First-principles data

We ran DFT-LDA on the (010) VMo₃ surface (space group Immm) (4.4 Å thick film) and found that its calculated band gap is 0.00 eV. We ran HSE06 hybrid DFT on the (100) SrPd₂ZnAl surface (space group I4̄m2) (6.3 Å thick film) and found that its calculated band gap is 0.00 eV. We ran SG4 on the (11-20) surface of TaNbInC (space group P-6m2) (7.9 Å film) and found that its calculated band gap is 0.00 eV. When the (101) PtIn₂ surface (space group I4/mcm) (10.6 Å thick film) is calculated with HSE06 hybrid DFT, the calculated band gap is 0.00 eV.